Computed values

Calculations on RbW2O5 (space group Pnma) with r2SCAN yield an atomic volume of 14.9 Å^3/atom.

Calculations on a Sr4As2Te(112) slab (space group #122) with r2SCAN+rVV10 (remark: may be polar) yield a surface energy γ of 0.77 J/m2.